| crystal | space group | system | theory | remark | result |
|---|---|---|---|---|---|
| orthorhombic Ti₂BN | No. 63 | (100)-oriented surface, 7.8 Å thick film | N12 | - | near-Fermi-level density of states (DOS, window half-width ≈ 0.2 eV) 0.552 states/eV per atom |
| monoclinic Ba₂Mg₂Ga | No. 15 | - | SevenNet-0 (machine-learned potential) | - | V/N 35 Å³/atom |
| tetragonal NbIr₄Al₅ | No. 123 | - | r2SCAN+SOC | doubtful: it includes the strain energy of another functional's geometry | heat of formation -0.9 eV per atom |
| tetragonal ZrTa₂N | No. 129 | - | r²SCAN | - | near-Fermi-level density of states (DOS, window half-width ≈ 0.2 eV) 0.616 states/eV per atom |
| monoclinic Pd₅Te | No. 12 | (110)-oriented surface, 9.2 Å thick film | HSEsol | doubtful: it includes the strain energy of another functional's geometry | surface energy γ 1.2 J m-2 |
| orthorhombic TaGeTe₄ | No. 36 | - | r²SCAN | doubtful: it includes the strain energy of another functional's geometry | heat of formation -0.2 eV per atom |
| tetragonal Hf₃Ge₂ | No. 127 | - | MS1 | doubtful: it includes the strain energy of another functional's geometry | heat of formation -0.7 eV per atom |
| orthorhombic Ca₄PbGeO₈ | No. 65 | - | r²SCAN | - | me* 0.46 m0 |
| trigonal Sc₃UCo₆Ge₂ | No. 156 | - | SevenNet-0 (machine-learned potential) | - | heat of formation -0.5 eV per atom |
| orthorhombic W₂Cr | No. 63 | - | r²SCAN | - | near-Fermi-level density of states (DOS, window half-width ≈ 0.2 eV) 0.472 states/eV per atom |
| tetragonal MgTaNi₂ | No. 123 | (110)-oriented surface, 8.7 Å thick film | GGA-PBEsol | - | surface energy γ 1.8 J m-2 |
| β-Na₂ThF₆ | - | oxygen atom occupying a fluorine lattice site (3-fold site), 1 of 18 replaced | GGA-PBEsol | - | substitution energy E_sub 4.2 eV |